Computed values

The band of the symmetric Ge-Si stretch of Si bonded to two Cl and two Ge (mixed with the symmetric Si-Cl stretch of Cl bonded to Si; motion of the slab's own bonds; one mode per cell) at the reacting site after the step SiCl2(g) → SiCl2* (at the two atoms of one dimer (bare Ge and bare Ge)) on Si(001)-(2×1):H surface (termination intact outside the sites involved) (cell area 2.4 nm²) was studied in rev-vdW-DF2 (remark: not checked against measurements; the product may have lower forms; less sure, as it couples to atoms that were held), where its IR intensity per cell with the field normal to the surface equals 2.3 km/mol. Within rev-vdW-DF2, the band of the rock of CH3 bonded to Si (mixed with the antisymmetric Si-C stretch of CH3 bonded to Si; the 3rd highest in wavenumber of 3 such; one mode per cell) at the reacting site before the step O-H* + O-SiMe2(NMe2)* → (O)2SiMe2* + HNMe2 (earlier: SiMe2(NMe2)2 binds at O-H and loses NMe2 as HNMe2) on a-SiO₂ surface at a coverage of 4.1 OH/nm² (cell area 1.5 nm²) (remark: not checked against measurements; one small patch, and a learned potential made the glass) is found to have an IR intensity per cell with the field normal to the surface of 0.0 km/mol.